Calculated properties

Task: estimate the PBE result for B20 NiSi (P213).
Answer: electronic density of states at the Fermi level N(E_F) 0.314 states/eV per atom

Q: What does AM05 give for monoclinic LaO6SbTi2 (Cm) (at a pressure of 8 GPa)?
A: The cell volume per atom is 11.6 Å³ per atom.

Q: What does MACE-MPA-0 (machine-learned potential) give for monoclinic B8Ta3V3 (Cm) (biaxially strained by -1.2% in the (001) plane)?
A: The strain-induced change in total energy is 5.601 meV atom⁻¹ and the average in-plane stress (tensile positive) is -7.874 GPa.

Task: estimate the r2SCAN result for rhombohedral LiNbS3 (R3c) (-4.5% biaxial strain in (0001), no Poisson relaxation).
Answer: calculated energy gap 0.81 eV

Q: What does PBE give for rhombohedral AsGaInP (R3m) (+1% biaxial strain in (0001), no Poisson relaxation) (remark: without LO-TO splitting)?
A: The highest phonon wavenumber at q = 0 (without LO–TO splitting) is 318 cm^-1.

When unstrained O2Ti (anatase, I41/amd) is measured, the electron mass is 1 m_e (approximate).
Task: estimate the LDA result for brookite (O2Ti) (uniaxial ε_[001] = -3%, ε_⊥ = 0).
Answer: conduction-band effective mass 1.37 m_0

Task: estimate the PBEsol result for a 2D slab of SSeTi.
Answer: mean nearest-neighbour distance 2.435 Å, geometric thickness (center to center of the outermost atoms) 3.192 Å, cell parameter a 3.404 Å, b-axis length 17.71 Å and average distance from the Ti site to its 6 nearest neighbors 2.468 Å

Task: estimate the WC result for tetragonal CCr2N2Zr (I4mm) (biaxially strained by -2.4% in the (001) plane).
Answer: DOS near E_F (about ±0.2 eV) 0.547 states/eV per atom, spin polarisation in the vicinity of the Fermi level 46.84 % and largest local magnetic moment (spin contribution) 2.499 μB

Task: estimate the PBE+D3(BJ) result for PCl5 (P21/c) (remark: doubtful).
Answer: cell volume per atom 29.0 Å³ per atom

Task: estimate the PBE result for Mg3Hg2ZnTe6 (P3m1).
Answer: cell parameter a 4.596 Å, lattice constant c 22.59 Å, crystallographic density D_x 5.243 g/cc and mean nearest-neighbour distance 2.799 Å

Task: estimate the PBE result for Cu2InScO4 (P-3m1) (+1.5% biaxial strain in the (11-20) plane, other dimensions held) (remark: doubtful).
Answer: hole effective mass (harmonic mean over directions) 1.310 m_0

Task: estimate the GW (G0W0 from PBE) result for trigonal CdMgTe2 (P3m1).
Answer: calculated energy gap 2.06 eV

Q: What does PBEsol give for rhombohedral CN4Ti3V2 (R3m) (sheared by +5.4% between the [0001] and [1-100] axes)?
A: The calculated energy gap is 0.00 eV.

Task: estimate the PBE result for SnSiO4 (P-3m1).
Answer: conduction-band effective mass 0.43 m_0

Q: What does r2SCAN give for orthorhombic GeO8SiSn2 (Pmmm) (+0.5% uniaxial deformation along [100])?
A: The maximum first-shell Sn–neighbour separation r_max is 2.058 Å and the average Poisson strain is -0.171 %.

Task: estimate the rSCAN result for tetragonal HfO8Zr3 (P-4m2) (biaxially strained by -2.4% in the (001) plane).
Answer: cell volume per atom 10.8 Å³ per atom